Computed values

r2SCAN+rVV10 predicts that a free-standing (101) film of 5 cation layers cut from tetragonal (P42/nmc) HfO2 (indexed on a 3.6 × 3.6 × 5.2 Å cell, with 4 × (O added as a peroxide) on each face per 45 Å² cell) (remark: not checked against measurements; the film left that phase as it relaxed, and what it became depends on the search) has a percent change in the distance between cation planes 1 and 2 with respect to the bulk (counting from the side with the higher vacuum level) of 6.1 %, a percent change in the distance between cation planes 2 and 3 with respect to the bulk (counting from the side with the higher vacuum level) of 5.1 %, a percent change in the distance between cation planes 3 and 4 with respect to the bulk (counting from the side with the higher vacuum level) of 5.2 % and a percent change in the distance between cation planes 4 and 5 with respect to the bulk (counting from the side with the higher vacuum level) of 10.6 %.

r2SCAN+rVV10 gives an isolated slab with 8 metal-atom layers built from bulk P42/nmc Hf0.5Zr0.5O2 in the (100) orientation (indexed on a 3.6 × 3.6 × 5.2 Å cell, Hf and Zr in alternate planes, in-plane lattice relaxed, with areas as cut, bare) (remark: this method missed its lab check; the film left that phase as it relaxed, and what it became depends on the search) a cation layer 1–2 spacing change vs. bulk (layer 1 at surface, avg. of both sides) of -38.8 %, a cation layer 2–3 spacing change vs. bulk (layer 1 at surface, avg. of both sides) of 45.4 %, a cation layer 3–4 spacing change vs. bulk (layer 1 at surface, avg. of both sides) of -31.8 % and a cation layer 4–5 spacing change vs. bulk (layer 1 at surface, avg. of both sides) of 41.6 %.